First-principles data

Q: What does GGA-PBE give for Ge2SiTi (space group P-4m2)?
A: The density is 3.878 g/cm³, the mean distance to the nearest neighbour is 2.460 Å, the lattice constant a is 3.929 Å, the lattice constant c is 6.136 Å and the mean distance from Ti to its 4 nearest neighbours is 2.562 Å.

Task: estimate the GGA-PBE result for intermetallic Co2Ir2NiCu3 (space group P2) (superlattice period 1 + 1).
Answer: density 12.60 g/cm³, mean distance to the nearest neighbour 2.554 Å, lattice constant a 4.520 Å, lattice constant b 5.150 Å, lattice constant c 4.549 Å and β of the conventional cell 110.7 °

Task: estimate the r²SCAN result for intermetallic Th2Sn3Bi3 (space group R-3m) (superlattice period 1 + 1).
Answer: density 10.51 g/cm³, mean distance to the nearest neighbour 3.428 Å, lattice constant a 6.856 Å, lattice constant c 16.85 Å, mean distance from Sn to its 12 nearest neighbours 3.432 Å and mean distance from Bi to its 12 nearest neighbours 3.432 Å

Task: estimate the GGA-PBE result for Co2AgPd (space group P-6m2) (1 + 1 superlattice).
Answer: density 9.885 g/cm³, mean distance to the nearest neighbour 2.642 Å, lattice constant a 2.705 Å, lattice constant c 8.802 Å, mean distance from Ag to its 12 nearest neighbours 2.742 Å and mean distance from Pd to its 12 nearest neighbours 2.663 Å

Q: What does PBE+D3(BJ) give for ZrSnS2Te2 (space group P3m1)?
A: The density is 5.636 g/cm³, the mean distance to the nearest neighbour is 2.701 Å, the lattice constant a is 3.808 Å, the lattice constant c is 12.42 Å and the mean distance from Te to its 3 nearest neighbours is 2.912 Å.

Task: estimate the GGA-PBEsol result for copper scandium gallium oxide (Cu2ScGaO4) (space group P-3m1) (superlattice period 1 + 1).
Answer: density 5.412 g/cm³, mean distance to the nearest neighbour 1.881 Å, lattice constant a 3.086 Å, lattice constant c 11.38 Å, mean distance from Sc to its 6 nearest neighbours 2.073 Å and mean distance from Ga to its 6 nearest neighbours 2.029 Å

Task: estimate the GGA-PBEsol result for Eu2STe (space group P4/mmm).
Answer: density 6.818 g/cm³, mean distance to the nearest neighbour 3.043 Å, lattice constant a 4.303 Å, lattice constant c 6.098 Å and mean distance from S to its 6 nearest neighbours 3.045 Å

Q: What does GGA-PBEsol give for MgSiS3 (space group Cc)?
A: The density is 2.227 g/cm³, the mean distance to the nearest neighbour is 2.160 Å, the lattice constant a is 6.236 Å, the lattice constant b is 11.78 Å, the lattice constant c is 6.070 Å and the β of the conventional cell is 96.46 °.

Task: estimate the GGA-PBE result for Pb2SSe2Sn2Te (space group P4/mmm) (superlattice period 1 + 1).
Answer: density 6.821 g/cm³, mean distance to the nearest neighbour 3.007 Å, lattice constant a 4.375 Å, lattice constant c 12.33 Å, mean distance from Te to its 6 nearest neighbours 3.143 Å and mean distance from S to its 6 nearest neighbours 3.037 Å

Task: estimate the DFT-LDA result for Pb2SSeSn2Te2 (space group P4/mmm) (superlattice period 2 + 2).
Answer: density 7.349 g/cm³, mean distance to the nearest neighbour 3.028 Å, lattice constant a 4.337 Å, lattice constant c 24.46 Å, mean distance from Se to its 6 nearest neighbours 3.088 Å and mean distance from S to its 6 nearest neighbours 3.039 Å

Task: estimate the GGA-PBEsol result for CuFe2Ni6PtY2 (space group P-6m2) (superlattice period 2 + 2).
Answer: density 8.963 g/cm³, mean distance to the nearest neighbour 2.481 Å, lattice constant a 4.932 Å, lattice constant c 15.83 Å, mean distance from Pt to its 6 nearest neighbours 2.501 Å and mean distance from Cu to its 6 nearest neighbours 2.402 Å

Q: What does GGA-PBEsol give for intermetallic Y2PtAuZn2 (space group P4mm) (superlattice period 1 + 1)?
A: The density is 10.17 g/cm³, the mean distance to the nearest neighbour is 2.825 Å, the mean distance from Pt to its 14 nearest neighbours is 3.092 Å and the mean distance from Au to its 14 nearest neighbours is 3.128 Å.

Task: estimate the GGA-PBEsol result for Al2GeMn2Si (space group P4mm) (superlattice period 1 + 1).
Answer: density 5.226 g/cm³, mean distance to the nearest neighbour 2.454 Å, lattice constant a 3.818 Å, lattice constant c 5.766 Å, mean distance from Ge to its 9 nearest neighbours 2.582 Å and mean distance from Si to its 9 nearest neighbours 2.555 Å

Q: What does GGA-PBEsol give for magnesium zinc cadmium oxide (MgZnCd2O4) (space group P-4m2) (superlattice period 1 + 1)?
A: The density is 5.646 g/cm³, the mean distance to the nearest neighbour is 2.037 Å, the lattice constant a is 3.376 Å, the lattice constant c is 9.770 Å, the mean distance from Zn to its 4 nearest neighbours is 1.986 Å and the mean distance from Mg to its 4 nearest neighbours is 1.986 Å.

Q: What does GGA-PBE give for Hf2Zr2H7O (space group Pm) (2 + 2 superlattice)?
A: The density is 8.286 g/cm³, the mean distance to the nearest neighbour is 2.074 Å, the lattice constant a is 4.833 Å, the lattice constant b is 6.832 Å, the lattice constant c is 6.828 Å and the β of the conventional cell is 90.05 °.

Task: estimate the r²SCAN result for potassium thallium lead iodide (KTlPb2I6) (space group Amm2) (superlattice period 1 + 1).
Answer: density 5.533 g/cm³, mean distance to the nearest neighbour 3.288 Å, lattice constant a 11.91 Å, lattice constant b 4.668 Å, lattice constant c 15.32 Å and mean distance from Tl to its 8 nearest neighbours 3.703 Å

Q: What does GGA-PBE give for intermetallic NiPd (space group P-3m1) (superlattice period 4 + 4)?
A: The density is 10.27 g/cm³, the mean distance to the nearest neighbour is 2.554 Å, the lattice constant a is 2.682 Å, the lattice constant c is 17.14 Å, the mean distance from Ni to its 12 nearest neighbours is 2.591 Å and the mean distance from Pd to its 12 nearest neighbours is 2.737 Å.

Task: estimate the GGA-PBEsol result for ordered CaTe0.5Se0.5 (space group P4/mmm) (superlattice period 1 + 1).
Answer: density 4.188 g/cm³, mean distance to the nearest neighbour 3.052 Å, lattice constant a 4.316 Å, lattice constant c 6.104 Å, mean distance from Te to its 6 nearest neighbours 3.052 Å and mean distance from Se to its 6 nearest neighbours 3.052 Å

Task: estimate the GGA-PBE result for HfN6Nb2TaZr2 (space group P3m1) (superlattice period 1 + 1).
Answer: density 9.880 g/cm³, mean distance to the nearest neighbour 2.229 Å, lattice constant a 3.177 Å, lattice constant c 15.61 Å, mean distance from Hf to its 6 nearest neighbours 2.242 Å and mean distance from Ta to its 6 nearest neighbours 2.204 Å

Task: estimate the r²SCAN result for AlB4GaN6 (space group Pm) (superlattice period 2 + 2).
Answer: density 4.117 g/cm³, mean distance to the nearest neighbour 1.592 Å, lattice constant a 6.829 Å, lattice constant b 2.765 Å, lattice constant c 9.570 Å and β of the conventional cell 90.02 °

Q: What does PBE+D3(BJ) give for S2Se2SnZr (space group P3m1) (superlattice period 2 + 2)?
A: The density is 5.040 g/cm³, the mean distance to the nearest neighbour is 2.615 Å, the lattice constant a is 3.714 Å, the lattice constant c is 11.92 Å, the mean distance from S to its 3 nearest neighbours is 2.575 Å and the mean distance from Se to its 3 nearest neighbours is 2.693 Å.

Q: What does r²SCAN give for CPbSiSn (space group Pm) (superlattice period 2 + 2)?
A: The density is 6.697 g/cm³, the mean distance to the nearest neighbour is 2.369 Å, the lattice constant a is 5.724 Å, the lattice constant b is 3.972 Å, the lattice constant c is 7.983 Å and the β of the conventional cell is 90.02 °.

Task: estimate the GGA-PBEsol result for Hg2TeSe (space group P3m1).
Answer: density 7.930 g/cm³, mean distance to the nearest neighbour 2.704 Å, lattice constant a 4.477 Å, lattice constant c 7.333 Å and mean distance from Te to its 4 nearest neighbours 2.795 Å

Q: What does GGA-PBEsol give for gadolinium carbide (GdC) (space group Fm-3m)?
A: The density is 8.592 g/cm³, the mean distance to the nearest neighbour is 2.538 Å, the lattice constant a is 5.077 Å and the mean distance from C to its 6 nearest neighbours is 2.538 Å.